We ran optB88-vdW on AsHgP(11-20) (R3m, rhombohedral) (5.2 Å film) and found that its EA is 4.0 eV.